Simulation summary

[r2SCAN+rVV10] clean Rh(111) surface, surface Rh atom (bonded to 9 Rh, and to 2 C of the adsorbate; 0.2 Å above the adsorbate-free surface's top heavy atom) beside reacted thiophene (rearranged), coverage = 1.01/nm2 (remark: other products may be lower): min. Rh-Rh bond distance = 2.64 Å, upper end of the Rh–Rh bond-length range = 2.81 Å, d_min(Rh_surf–C_ads) = 2.14 Å, max. Rh-C bond length (substrate-adsorbate) = 2.27 Å